vacancy on the Ge site near the interface of SiO<sub>2</sub> and relaxed Si<sub>0.25</sub>Ge<sub>0.75</sub> (001), 3.3 Å into the Si0.25Ge0.75 from interface 2, at a site bonded to 3 Ge + 1 Si; HISS (remark: one site in one model; a nearby site is lower; a lower state of another sort isn't counted; the same calculation in HSE06 missed its lab check); transition level above valence band of Si0.25Ge0.75 (+1/0) 0.00 eV; transition level above valence band of Si0.25Ge0.75 (0/-1) 0.22 eV; transition level above valence band of Si0.25Ge0.75 (-1/-2) 0.98 eV